Within GW (G₀W₀@PBE), TiO2 (space group P4_2/nmc) (lattice parameters set to ZrO2 values) is found to have a calculated bandgap of 2.77 eV. Measurements on unstrained TiO2 (phase not stated) find a band gap of 3.03 eV (0 K, direct).